monoclinic Ba2Nb2O7 [C2/m] / SevenNet-l3i5 (machine-learned potential) / lowest optical phonon at the zone centre (negative if imaginary): 52.85 cm⁻¹
rutile SnO2 [P42/mnm] / AM05 / lowest optical phonon at the zone centre (negative if imaginary): 109.6 cm⁻¹
orthorhombic FrCs3Br4 [Cmmm], (010) in-plane biaxial strain of -0.75% / r2SCAN / lowest optical phonon at the zone centre (negative if imaginary): 21.48 cm⁻¹ / mean electronic relative permittivity: 2.483 / long-wavelength refractive index (mean over directions): 1.576
cubic Zr6AgIn [Pm-3] / PET-MAD-S 1.6 (machine-learned potential) / lowest optical phonon at the zone centre (negative if imaginary): 91.12 cm⁻¹
tetragonal ScZr2MgN [P4/mmm], (001) in-plane biaxial strain of +2.4% / HSE06 / lowest optical phonon at the zone centre (negative if imaginary): 177.4 cm⁻¹
NaLaTe2 [P-3m1] / PBEsol / lowest optical phonon at the zone centre (negative if imaginary): 83.92 cm⁻¹ / mean lattice thermal conductivity at 300 K: 1.595 W/(m K) / lattice thermal conductivity across the c axis at 300 K: 1.949 W/(m K) / lattice thermal conductivity along the c axis at 300 K: 0.889 W/(m K) / mean lattice thermal conductivity at 300 K with a single isotope of each element: 1.605 W/(m K)
monoclinic Li2AlIrO4 [P2/m], (100) in-plane biaxial strain of -2% / r2SCAN / lowest optical phonon at the zone centre (negative if imaginary): 154.3 cm⁻¹ / mean electronic relative permittivity: 4.112 / long-wavelength refractive index (mean over directions): 2.028
tetragonal NaAlVO4 [I-4] / r2SCAN / lowest optical phonon at the zone centre (negative if imaginary): 126.3 cm⁻¹
rhombohedral YCrF6 [R-3] / HSE06 / lowest optical phonon at the zone centre (negative if imaginary): 17.64 cm⁻¹
tetragonal Li3NbO4 [I4/mmm], (110)-plane biaxial strain: +1.5%, cell clamped out of plane / r2SCAN / lowest optical phonon at the zone centre (negative if imaginary): -168.0 cm⁻¹ / mean electronic relative permittivity: 4.482 / long-wavelength refractive index (mean over directions): 2.117
rhombohedral Na2HfSO6 [R-3] / HISS+SOC / lowest optical phonon at the zone centre (negative if imaginary): 50.27 cm⁻¹
hexagonal Ru3Ni [P-6m2] / PET-OMat-S (machine-learned potential) / lowest optical phonon at the zone centre (negative if imaginary): 129.8 cm⁻¹
hexagonal LaFBr2 [P63/mmc], uniaxial [11-20] strain of -1.5% / PBEsol+D3(BJ) (remark: doubtful: it relaxed to a cell whose proportions differ from the given one's by over 8%) / lowest optical phonon at the zone centre (negative if imaginary): 33.20 cm⁻¹
Mg4LaAg [P4/mmm], on the lattice of Mg4ScAg / PBEsol / lowest optical phonon at the zone centre (negative if imaginary): 73.72 cm⁻¹
rhombohedral MgPb3Se3Te [R3m] / HSE06 / lowest optical phonon at the zone centre (negative if imaginary): 34.68 cm⁻¹
triclinic CuAgAl2Se2Te2 [P1] / r2SCAN / lowest optical phonon at the zone centre (negative if imaginary): 44.58 cm⁻¹
HfNbW2N4 [P3m1] / PBEsol / lowest optical phonon at the zone centre (negative if imaginary): 62.78 cm⁻¹
tetragonal WZn2Ga [P4/mmm] / vdW-DF2 / lowest optical phonon at the zone centre (negative if imaginary): 90.76 cm⁻¹
Mo2Cr3Fe [R-3m] / PET-OMat-S (machine-learned potential) / lowest optical phonon at the zone centre (negative if imaginary): 133.2 cm⁻¹
rhombohedral Ti2NbV3N6 [R3] / PET-OMat-S (machine-learned potential) / lowest optical phonon at the zone centre (negative if imaginary): 164.9 cm⁻¹
monoclinic MgBi2O4 [C2/m] / PBEsol / lowest optical phonon at the zone centre (negative if imaginary): 62.80 cm⁻¹ / mean electronic relative permittivity: 5.416 / long-wavelength refractive index (mean over directions): 2.327
monoclinic ordered K0.4Li0.6I [C2/m] / LDA / lowest optical phonon at the zone centre (negative if imaginary): 38.91 cm⁻¹
hexagonal SrSiTeO6 [P-6c2] / r2SCAN / lowest optical phonon at the zone centre (negative if imaginary): 64.66 cm⁻¹ / mean electronic relative permittivity: 3.135 / long-wavelength refractive index (mean over directions): 1.771 / birefringence (extraordinary less ordinary index): -0.135
tetragonal CaPtMnSi2 [I-4m2] / HSE06 / lowest optical phonon at the zone centre (negative if imaginary): 117.1 cm⁻¹